DFT results

first reaction intermediate in the aqueous-phase scission of the Si–O linkage of SiF3–OSiH3 (modelling SiO2) by F⁻, 2 further explicit waters, etchant at 1 mol/L, associative path; at this point: adduct
functional: ωB97M-V/SMD//B3LYP-D4
Wiberg bond index (WBI) for the Si-O bond to the departing group: 0.67
q_IAO(central Si): 2.05 e
IAO charge on the leaving O: -1.02 e

second transition state in the aqueous cleavage of the Si-O bond of Si(NH2)2(OH)-OSiH3 (a cluster model of silicon oxynitride) by F⁻ with NH4⁺, 3 further explicit waters, etchant at 1 mol/L, its parts already together, associative path; at this point: H transfer
functional: ωB97M-V/SMD//B3LYP-D4
Wiberg bond index (WBI) for the Si-O bond to the departing group: 0.69
q_IAO(central Si): 1.83 e
IAO charge on the leaving O: -1.01 e

second activated complex formed as F⁻ breaks the Si–O bond of Si(OH)2F-OSiH3 (a cluster mimicking SiO2) in aqueous solution, 1 further explicit water, etchant at 1 mol/L, associative path; at this point: Si-O breaks and H transfer
functional: ωB97M-V/SMD//B3LYP-D4
Wiberg bond index (WBI) for the Si-O bond to the departing group: 0.15
q_IAO(central Si): 2.01 e
IAO charge on the leaving O: -1.08 e

second transition state in the aqueous cleavage of the Si-O bond of Si(CH3)(OH)2-OSiH3 (a low-k organosilicate cluster model) by H3PO4, 4 further explicit waters, etchant at 1 mol/L, associative path; at this point: Si-O breaks and H transfer
functional: ωB97M-V/SMD//B3LYP-D4
Wiberg bond index (WBI) for the Si-O bond to the departing group: 0.38
q_IAO(central Si): 1.77 e
IAO charge on the leaving O: -0.93 e

first transition structure for hydrolytic scission of the Si-O bond of Si(OH)2F-OSiH3, a molecular model of SiO2, in water, 1 further explicit water, in pure water, associative path; at this point: Si-O forms
functional: ωB97M-V/SMD//B3LYP-D4
Wiberg bond index (WBI) for the Si-O bond to the departing group: 0.72
q_IAO(central Si): 1.97 e
IAO charge on the leaving O: -1.02 e
Wiberg bond index (WBI) for the incipient Si–O bond: 0.18

first intermediate in the aqueous cleavage of the Si-O bond of SiF-O at a corner of the prism Si6O9, on the edge between its two triangles, whose other corners bear H (a cluster model of SiO2) by HF2⁻, 3 further explicit waters, etchant at 1 mol/L, associative path; at this point: adduct
functional: ωB97M-V/SMD//B3LYP-D4
Wiberg bond index (WBI) for the Si-O bond to the departing group: 0.64
q_IAO(central Si): 1.96 e
IAO charge on the leaving O: -1.01 e

third transition state in the aqueous cleavage of the Si-O bond of SiF3-OTi(OH)3 (a cluster model of a silicate of Ti) by H3PO4, 3 further explicit waters, etchant at 1 mol/L, associative path; at this point: Si-O breaks
functional: ωB97M-V/SMD//B3LYP-D4
remark: the vibrations don't confirm a saddle
Wiberg bond index (WBI) for the Si-O bond to the departing group: 0.13
q_IAO(central Si): 2.11 e
IAO charge on the leaving O: -0.74 e

first transition state in the aqueous cleavage of the Si-O bond of Si-OH at a corner of the cube Si8O12, whose other corners bear H (a cluster model of SiO2) by acid hydrolysis with H3O⁺, 3 further explicit waters, etchant at 1 mol/L, associative path; at this point: Si-O forms and 2 H transfers
functional: ωB97M-V/SMD//B3LYP-D4
Wiberg bond index (WBI) for the Si-O bond to the departing group: 0.64
q_IAO(central Si): 1.93 e
IAO charge on the leaving O: -0.73 e
Wiberg bond index (WBI) for the incipient Si–O bond: 0.21

second transition state in the aqueous cleavage of the Si-O bond of Si(OH)3-OSn(OH)3 (a cluster model of a silicate of Sn) by water, 3 further explicit waters, in pure water, associative path; at this point: H transfer
functional: ωB97M-V/SMD//B3LYP-D4
Wiberg bond index (WBI) for the Si-O bond to the departing group: 0.58
q_IAO(central Si): 1.88 e
IAO charge on the leaving O: -0.84 e

Si(OH)2F-OSiH3 + H2O in water, first intermediate of Si-O bond hydrolysis (cluster model of SiO2), 6 further explicit waters, in pure water, associative path; at this point: adduct
functional: ωB97M-V/SMD//B3LYP-D4
Wiberg bond index (WBI) for the Si-O bond to the departing group: 0.69
q_IAO(central Si): 1.92 e
IAO charge on the leaving O: -1.02 e

first transition state in the aqueous cleavage of the Si-O bond of Si(OH)2-O in the ring Si(OH)2O(SiH2O)3 (a cluster model of SiO2) by HF2⁻ with NH4⁺, 3 further explicit waters, etchant at 1 mol/L, its parts already together, associative path; at this point: Si-F forms and H transfer
functional: ωB97M-V/SMD//B3LYP-D4
Wiberg bond index (WBI) for the Si-O bond to the departing group: 0.71
q_IAO(central Si): 1.91 e
IAO charge on the leaving O: -1.01 e
Wiberg bond index (WBI) for the incipient Si–F bond: 0.19

the first transition state in the aqueous cleavage of the Si-O bond of Si(GeH3)3-OH (a cluster model of SiGe) by acid hydrolysis with H3O⁺, 3 further explicit waters, etchant at 1 mol/L, associative path; at this point: Si-O forms and H transfer
functional: ωB97M-V/SMD//B3LYP-D4
Wiberg bond index (WBI) for the Si-O bond to the departing group: 0.51
q_IAO(central Si): 0.52 e
IAO charge on the leaving O: -0.72 e
Wiberg bond index (WBI) for the incipient Si–O bond: 0.15

the first intermediate in the aqueous cleavage of the Si-O bond of Si(OH)3-OH by water (helped by H2SO4), 3 further explicit waters, etchant at 1 mol/L, its parts already together, associative path; at this point: adduct
functional: ωB97M-V/SMD//B3LYP-D4
Wiberg bond index (WBI) for the Si-O bond to the departing group: 0.42
q_IAO(central Si): 1.89 e
IAO charge on the leaving O: -0.70 e

the second intermediate in the aqueous cleavage of the Si-O bond of SiF-O at a corner of the cage Si4O6, whose other corners bear H (a cluster model of SiO2) by water (helped by H3PO4), 3 further explicit waters, etchant at 1 mol/L, associative path; at this point: adduct
functional: ωB97M-V/SMD//B3LYP-D4
Wiberg bond index (WBI) for the Si-O bond to the departing group: 0.47
q_IAO(central Si): 1.91 e
IAO charge on the leaving O: -1.00 e

the second transition state in the aqueous cleavage of the Si-O bond of Si(OH)3-OAs(OH)2 (a cluster model of arsenic-doped oxide) by HO2⁻ (keeping its O-O bond), 3 further explicit waters, etchant at 1 mol/L, associative path; at this point: Si-O breaks
functional: ωB97M-V/SMD//B3LYP-D4
Wiberg bond index (WBI) for the Si-O bond to the departing group: 0.25
q_IAO(central Si): 1.86 e
IAO charge on the leaving O: -0.94 e

second transition state of water attack on the SiO2 model cluster Si(OH)2F-OSi(OH)3 in aqueous solution (Si–O cleavage pathway), 6 further explicit waters, in pure water, associative path; at this point: H transfer
functional: ωB97M-V/SMD//B3LYP-D4
Wiberg bond index (WBI) for the Si-O bond to the departing group: 0.58
q_IAO(central Si): 1.93 e
IAO charge on the leaving O: -1.04 e

intermediate in the aqueous cleavage of the Si-O bond of SiH(SiH3)2-OH (a cluster model of silicon) by OH⁻, 3 further explicit waters, etchant at 1 mol/L, associative path; at this point: adduct
functional: ωB97M-V/SMD//B3LYP-D4
Wiberg bond index (WBI) for the Si-O bond to the departing group: 0.47
q_IAO(central Si): 0.75 e
IAO charge on the leaving O: -0.92 e

the fourth transition state in the aqueous cleavage of the Si-O bond of SiF3-OAl(OH)3⁻ (a cluster model of a silicate of Al) by HF, 3 further explicit waters, etchant at 1 mol/L, associative path; at this point: H transfer
functional: ωB97M-V/SMD//B3LYP-D4
Wiberg bond index (WBI) for the Si-O bond to the departing group: 0.42
q_IAO(central Si): 2.00 e
IAO charge on the leaving O: -0.86 e

the fourth transition state in the aqueous cleavage of the Si-O bond of SiF3-OSi(OH)3 (a cluster model of SiO2) by water, 4 further explicit waters, in pure water, associative path; at this point: Si-O breaks
functional: ωB97M-V/SMD//B3LYP-D4
Wiberg bond index (WBI) for the Si-O bond to the departing group: 0.16
q_IAO(central Si): 2.08 e
IAO charge on the leaving O: -0.90 e

fifth transition state in the aqueous cleavage of the Si-O bond of SiF3-OHf(OH)3 (a cluster model of a silicate of Hf) by water, 3 further explicit waters, in pure water, associative path; at this point: Si-O breaks
functional: ωB97M-V/SMD//B3LYP-D4
Wiberg bond index (WBI) for the Si-O bond to the departing group: 0.07
q_IAO(central Si): 1.99 e
IAO charge on the leaving O: -0.83 e

third transition state in the aqueous cleavage of the Si-O bond of Si(C6H5)(OH)2-OSiH3 (a cluster model of a low-k film or a silane's monolayer) by HF, 3 further explicit waters, etchant at 1 mol/L, associative path; at this point: Si-O breaks
functional: ωB97M-V/SMD//B3LYP-D4
Wiberg bond index (WBI) for the Si-O bond to the departing group: 0.18
q_IAO(central Si): 1.86 e
IAO charge on the leaving O: -0.88 e

TS3 for Si–O cleavage by HF in the SiO2 cluster model Si(OH)3-OSi(OH)3 in aqueous solution, 4 further explicit waters, etchant at 1 mol/L, associative path; at this point: Si-O breaks
functional: ωB97M-V/SMD//B3LYP-D4
Wiberg bond index (WBI) for the Si-O bond to the departing group: 0.21
q_IAO(central Si): 1.95 e
IAO charge on the leaving O: -0.88 e

first intermediate in the aqueous cleavage of the Si-O bond of SiF3-OTi(OH)3 (a cluster model of a silicate of Ti) by acid hydrolysis with H3O⁺, 3 further explicit waters, etchant at 1 mol/L, associative path; at this point: adduct
functional: ωB97M-V/SMD//B3LYP-D4
Wiberg bond index (WBI) for the Si-O bond to the departing group: 0.73
q_IAO(central Si): 2.04 e
IAO charge on the leaving O: -0.86 e